Computed values

a Si vacancy near the interface of nitrided SiO2 on the polar faces of 4H-SiC, 3.2 Å into the 4H-SiC from interface 1, the Si face, (0001), of 4H-SiC against nitrided SiO2, at a site bonded to 4 C | DFT (r2SCAN) (remark: one site in one model; shallow levels aren't counted; the defect moves or rebonds away from this site; its rebonding leaves an atom further out short of a bond) | stable charge with the Fermi level at the VBM of 4H-SiC 2 e | stable charge with the Fermi level at the CBM of 4H-SiC -3 e